Computed values

transition-state theory on PBEsol with r²SCAN+rVV10's prefactor run on single Pb atom adsorbed on Ta(110) (remark: the same calculation in r2SCAN+rVV10 missed its lab check on barriers) finished: rate per path of hopping in the easiest direction (25 °C) = 1.8e+09 s⁻¹, rate per path of hopping in the easiest direction (100 °C) = 5.9e+09 s⁻¹, rate per path of hopping in the easiest direction (250 °C) = 2.3e+10 s⁻¹